Calculated properties

Q: What does r2SCAN give for an O atom (bonded to 2 In, 1 Ga and 1 Zn at 1.95 to 2.37 Å) in low-density a-InGaZnO<sub>4</sub> (ρ = 5.53 g/cm³) (pristine, quenched model 7) (remark: such values missed their lab check; a learned potential made the glass)?
A: The C_Q(¹⁷O) is 2.89 MHz and the η (EFG) is 0.16.